Computed values

compound; system; functional; remark; solute-induced change in the work of separation per solute atom in the Rice-Wang model, solute staying where cleavage leaves it (negative = embrittling) [eV]; change in work of separation per area, solute retained at the site exposed by cleavage [J/m2]; energy to move an interstitial solute from bulk IrAl to the free surface, solute as found on cleavage (negative if bound) [eV]
interstitial O at the Σ3 (111)[1-10] symmetric tilt grain boundary in CsCl-type IrAl; one solute atom per 0.62 nm²; r2SCAN; "not checked against measurements; the fracture surfaces are metastable; the host has moments that may be an artifact"; -0.77; -0.20; -3.23